hafnium cobalt nickel silicide (Hf2Co3NiSi4) (No. 115) / GGA-PBEsol / DOS within ~0.4 eV of E_F: 0.586 states/eV per atom / spin polarisation near the Fermi level: 0.68 % / largest local spin magnetic moment μ_spin: 0.343 μB
BaIrPtS5O (No. 1) / GGA-PBEsol / DOS within ~0.4 eV of E_F: 0.585 states/eV per atom / spin polarisation near the Fermi level: -9.73 % / largest local spin magnetic moment μ_spin: 0.171 μB
HfTe2 (P63mc), Ta substituting for Hf, 1 in 8 / HSE06+D3(BJ) (remark: doubtful) / DOS within ~0.4 eV of E_F: 0.213 states/eV per atom
RhPt (P4/nmm), neutral Pt vacancy, 32-atom cell / HSE / DOS within ~0.4 eV of E_F: 0.974 states/eV per atom